We ran HSE06+D3(BJ) on a sheet of monoclinic Hf1 Pt2 Se3 Te3 (space group Cm) (1 layer) (remark: doubtful: this k-mesh is coarse for a metal) and found that its electron affinity (EA) is 4.30 eV.
When orthorhombic La2 S3 Se1 (space group Imm2) is calculated with N12, the atomic volume is 26.1 Å3/atom.
We ran PET-MAD-S 1.6 (machine-learned potential) on a hexagonal B2 Nb4 S1 Sn1(11-20) slab (space group P-6m2) (8.2 Å film) and found that its surface energy γ is 2.54 J/m2.
We ran mTASK on Mg2CdZn3S6 (space group P31m) and found that its electron band mass is 0.27 m₀.
We ran r²SCAN on substitutional Be on the Si site (BeSi) in ilmenite-type MgSiO3 (1 in 14) and found that its total magnetization of the cell is 2 μB and its largest local spin magnetic moment μ_spin is 0.463 μB.
We ran BLYP+D3 on substitutional Te on the S site (TeS) (next to 1 Sb) in a sheet of S2 Sb1 (1 in 20) (remark: doubtful: the cells may differ in a second way, such as a distortion that only some of them made, so their differences needn't come from the stated change) and found that its E_vac − E_VBM is 4.46 eV.
We ran HSEsol on a tetragonal Ni4 Si1(110) slab (space group I4/m) (7.7 Å film) and found that its E_vac − E_F is 4.39 eV.
When a trigonal Al2 Cs2 O7 Sb2(10-11) slab (space group P-3m1) (8.7 Å film) is calculated with GGA-PBEsol, the surface energy γ is 0.74 J/m2.
When neutral interstitial Ca (Ca_i) in monoclinic Ag2 Al9 Ca3 (space group C2/m) (28-atom cell) is calculated with r²SCAN, the average DOS within approximately ±0.4 eV of the Fermi level is 0.326 states/eV per atom.
We ran rev-vdW-DF2 on neutral interstitial Sr (Sr_i) in trigonal Cr1 F6 Li1 Sr1 (space group P312) (27-atom cell) and found that its total magnetization of the cell is 11 μB and its largest local spin magnetic moment μ_spin is 3.655 μB.
When substitutional Cd on the Al site (CdAl) in purple plague (AuAl2) (1 in 16) is calculated with vdW-DF2, the average DOS within approximately ±0.4 eV of the Fermi level is 0.299 states/eV per atom.
When orthorhombic O5 Ru1 Sr3 (space group Immm) is calculated with SevenNet-0 (machine-learned potential), the isotropic shear modulus μ (Hill approximation) is 36.55 GPa, the E_Hill is 99.45 GPa, the maximum phonon frequency at Γ (simulation cell) is 605.4 cm^-1, the ν (Hill average) is 0.361, the longitudinal acoustic velocity (polycrystalline average) is 5.547 km/s and the aggregate shear-wave velocity V_S is 2.590 km/s.
We ran r²SCAN on substitutional W on the vanadium site (W_V) in tetragonal Rh6 V1 Zr1 (space group P4/mmm) (1 in 4) and found that its lattice parameter a is 3.856 Å, its cell parameter along the c axis is 7.741 Å, its average of the 12 shortest interatomic distances from the doping site is 2.687 Å and its relative change in volume per atom is 0.563 %.
When substitutional Sn on the Ga site (SnGa) in tetragonal Ag1 Ga1 Sc2 (space group P4/mmm) (1 in 8) is calculated with GAM, the average DOS within approximately ±0.4 eV of the Fermi level is 0.857 states/eV per atom.
When Cl substituting for Se (6-fold site) in YSc6Se8 (space group I4/mmm) (1 in 16) is calculated with r²SCAN, the lattice parameter a is 7.742 Å, the cell parameter along the c axis is 10.96 Å, the average of the 6 shortest interatomic distances from the doping site is 2.916 Å and the relative change in volume per atom is 0.455 %.
We ran HSE on a sheet of monoclinic Mn2 S6 Sn1 (space group C2/m) (2 layers) and found that its E_vac − E_VBM is 6.51 eV.
We ran HSE on trigonal Au12 Cd1 Mg19 (space group P312) (remark: doubtful) and found that its average DOS within approximately ±0.4 eV of the Fermi level is 0.287 states/eV per atom.
We ran EAM (force field) on MgAu8Al2 (space group C2/m) and found that its lowest zone-centre optic mode frequency (negative when imaginary) is 51.08 cm^-1.
When substitutional Pd on the Pt site (PdPt) in tetragonal In3 Pt1 Y4 (space group P4/mmm) (1 in 4) is calculated with r²SCAN, the lattice parameter a is 3.546 Å, the cell parameter along the c axis is 16.01 Å, the average of the 8 shortest interatomic distances from the doping site is 3.034 Å and the relative change in volume per atom is 0.023 %.
When substitutional Bi on the Ti site (BiTi) in monoclinic Se4 Ti1 Zr1 (space group P2/m) (1 in 4) is calculated with HSE06+D3(BJ) (remark: doubtful: it includes the strain energy of another functional's geometry), the substitution energy E_sub is 3.60 eV.
We ran CHGNet 0.3.0 (machine-learned potential) on MnBi2FeO6 (space group R-3) and found that its atomic volume is 12.6 Å3/atom.
We ran vdW-DF3-opt2 on Na substituting for Sr in Sr2AgAuO4 (space group C2/m) (1 in 6) and found that its computed largest eigenvalue gap in the neighborhood of the Fermi level is 1.445 eV and its computed energy gap between occupied and unoccupied states is 0.000 eV.
We ran HSE on a neutral Y antisite on the Ga site (YGa) in rhombohedral Ga1 Ir3 Y2 (space group R-3m) (48-atom cell) and found that its average DOS within approximately ±0.4 eV of the Fermi level is 0.447 states/eV per atom.
We ran GGA-PBEsol on trigonal Mn4 Ti1 Zr1 (space group P-3m1) and found that its average DOS within approximately ±0.4 eV of the Fermi level is 1.347 states/eV per atom.